{"formula": "Mn2FeSi", "sg": "Cmcm", "xc": "DFT-r2SCAN", "largest atomic moment [μB]": 2.95, "magnetisation [T]": 1.94, "size of the spin polarisation at Fermi level [%]": 38, "lead of parallel spins over the best other order [meV per magnetic atom]": 55}
{"formula": "NaCuCl3", "sg": "Pnma", "xc": "DFT-r2SCAN", "lead of the best altermagnetic order over the best other [meV per magnetic atom]": 2.1, "mean altermagnetic splitting [eV]": 0.010, "largest altermagnetic splitting [eV]": 0.10}
{"formula": "Sc2Pb", "sg": "P4/nmm", "xc": "DFT-r2SCAN", "volume [Å³ per atom]": 24.4}
{"formula": "Rb2PaTaSe6", "sg": "R3m", "case": "spin-paired calculation", "xc": "r²SCAN+rVV10", "density [g/cm³]": 5.94, "cohesive energy [eV/atom]": 4.56}
{"formula": "Eu2BS3Br", "sg": "Ama2", "xc": "DFT-r2SCAN", "density [g/cm³]": 4.16, "energy above competing phases [meV/atom]": 96, "cohesive energy [eV/atom]": 4.61}
{"formula": "CsK2ScV2O8", "sg": "P-3m1", "xc": "r²SCAN+rVV10", "bulk modulus [GPa]": 64}
{"formula": "Rb3AuBrF3", "sg": "P3m1", "xc": "DFT-r2SCAN", "magnetic moment [μB per atom]": 0.00}
{"formula": "K2BaGe4", "sg": "P3m1", "xc": "DFT-r2SCAN", "volume [Å³ per atom]": 45.9}